Compound & Space group & System & Functional & Remark & Substitution energy E$_{sub}$ [eV] \\
\hline
Sc$_2$GeS & R-3m, #166 & $\mathrm{N_{S}}$ defect, 1 in 7 & DFT (r2SCAN) & - & 1.94 \\
Al$_2$CoLaMg & P4/mmm, #123 & $\mathrm{Pt_{Co}}$ defect, 1 in 8 & PET-OMat-S (machine-learned potential) & - & -1.07 \\
θ-TaN & P-6m2, #187 & $\mathrm{Y_{Ta}}$ defect, 1 in 18 & hybrid DFT (HSE06) & - & 2.33 \\
beta-AuTi$_3$ & - & $\mathrm{Cr_{Au}}$ defect, 1 in 8 & DFT (r2SCAN) & - & 2.57 \\
La2Sc3 & R-3m & Zr substituting for Sc (next to 3 La and 9 Sc), 1 in 21 & DFT-PBEsol & - & 0.11 \\
ordered Ga$_{0.25}$Al$_{0.75}$As & P3m1, #156 & $\mathrm{Pb_{Al}}$ defect (site 2 of 3), 1 in 12 & SG4 & - & 1.87 \\
cubic Sc2O3 & Ia-3 & Sr substituting for Sc (site 1 of 2), 1 in 16 & r²SCAN-L & doubtful: it includes the strain energy of another functional's geometry & 4.98 \\
orthorhombic GaLaO$_3$ & Pnma, #62 & $\mathrm{Eu_{La}}$ defect, 1 in 8 & DFT (r2SCAN) & doubtful: it includes the strain energy of another functional's geometry & 1.76 \\
ordered Hf$_2$Se$_{0.5}$S$_{0.5}$ & P-6m2, #187 & $\mathrm{Zr_{Hf}}$ defect (3-fold site), 1 in 16 & DFT (r2SCAN) & - & -0.11 \\
TiLi$_2$Cs$_2$O$_4$ & P-1, #2 & $\mathrm{As_{O}}$ defect (site 2 of 4), 1 in 16 & SevenNet-0+D3(BJ) (machine-learned potential) & - & 4.59 \\
Mg2ZnS2Se & Cmc21 & Ga substituting for Zn, 1 in 8 & BLYP & doubtful: it includes the strain energy of another functional's geometry & 1.42 \\
half-Heusler CoVGe & - & $\mathrm{P_{Ge}}$ defect, 1 in 8 & BEEF-vdW & - & -0.52 \\